Calculated properties

ordered In0.5Ga0.5Se (P-3m1), neutral H_{i}, 32-atom supercell | DFT (LDA) (remark: doubtful) | net spin magnetic moment per cell 0.001 Bohr magnetons | largest atomic spin magnetic moment 0.000 Bohr magnetons
ordered Ga0.8Al0.2As (R3m), Fe_{Ga} (site 3 of 4), 1/12 substitution | revPBE (remark: doubtful: the moment doesn't fit the electron count, so bands are partly filled on this k-mesh) | net spin magnetic moment per cell 3.937 Bohr magnetons | largest atomic spin magnetic moment 2.935 Bohr magnetons
CsRbTeBr6 (F-43m), neutral Te vacancy, 36-atom cell | DFT-r2SCAN | net spin magnetic moment per cell 2 Bohr magnetons | largest atomic spin magnetic moment 0.577 Bohr magnetons
ordered In0.5Al0.5N (P3m1), neutral V_{N} (next to 3 Al and 1 In), 36-atom supercell | WC (remark: doubtful) | net spin magnetic moment per cell 0.458 Bohr magnetons | largest atomic spin magnetic moment 0.042 Bohr magnetons
rock-salt magnesium monosulfide, As_{S}, 3.7% As substitution | r²SCAN+D4 | net spin magnetic moment per cell 1 Bohr magnetons | largest atomic spin magnetic moment 0.321 Bohr magnetons
C, N substituting for C in a sheet, under +1.5% of biaxial strain in its plane, 3.12% N | DFT-HSE06 (remark: doubtful) | net spin magnetic moment per cell 1 Bohr magnetons
ordered Cd0.25Zn0.75S (P3m1), P_{S} (site 3 of 4), 1/16 substitution | DFT-PBE (remark: doubtful: the moment doesn't fit the electron count, so bands are partly filled on this k-mesh) | net spin magnetic moment per cell 0.779 Bohr magnetons | largest atomic spin magnetic moment 0.198 Bohr magnetons
rutile-type ZrO2 (P42/mnm), Bi substituting for Zr, 1 in 8 | DFT-r2SCAN (remark: doubtful) | net spin magnetic moment per cell 0.500 Bohr magnetons | largest atomic spin magnetic moment 0.065 Bohr magnetons
silicon(IV) oxide (I-4m2), Bi_{Si} (site 2 of 2), 20% Bi substitution | DFT-PBE | net spin magnetic moment per cell 1 Bohr magnetons | largest atomic spin magnetic moment 0.189 Bohr magnetons
CuH2AsO4 (Pna21), neutral V_{H} (site 2 of 2), 32-atom supercell | DFT-PBE | net spin magnetic moment per cell 1 Bohr magnetons | largest atomic spin magnetic moment 0.226 Bohr magnetons
cristobalite-type germanium(IV) oxide (P41212), Bi_{Ge}, 1/8 substitution | DFT-PBE | net spin magnetic moment per cell 1 Bohr magnetons | largest atomic spin magnetic moment 0.178 Bohr magnetons
ordered Hf0.5Zr0.5O2 (P-4m2), neutral V_{Hf}, 24-atom supercell | DFT (LDA) | net spin magnetic moment per cell 4 Bohr magnetons | largest atomic spin magnetic moment 0.596 Bohr magnetons
ordered Ge1.5Si1.5N4 (C2), O_{N} (site 1 of 4), 6.25% O substitution | DFT (LDA) (remark: doubtful) | net spin magnetic moment per cell 1 Bohr magnetons
Y2O3 (R-3c), Hg substituting for Y, 1 in 12 | DFT-PBE | net spin magnetic moment per cell 1 Bohr magnetons | largest atomic spin magnetic moment 0.116 Bohr magnetons
ordered Sn0.5Si0.5O2 (Pc), neutral V_{Sn}, 24-atom supercell | DFT-PBEsol (remark: doubtful: the cell isn't fully relaxed) | net spin magnetic moment per cell 2 Bohr magnetons | largest atomic spin magnetic moment 0.450 Bohr magnetons
osmium monosilicide (R3), neutral Si_{Os} (13-fold site), (111)-oriented, in-plane biaxial strain of +1%, supercell size 32 atoms | DFT-PBE (remark: doubtful: the moment doesn't fit the electron count, so bands are partly filled on this k-mesh) | net spin magnetic moment per cell 0.604 Bohr magnetons | largest atomic spin magnetic moment 0.045 Bohr magnetons